Within r2SCAN, monoclinic ordered Sn0.5Si0.5O2 (space group C2/m) (remark: doubtful: it includes the strain energy of another functional's geometry) is found to have a ΔH_f of -2.17 eV/atom.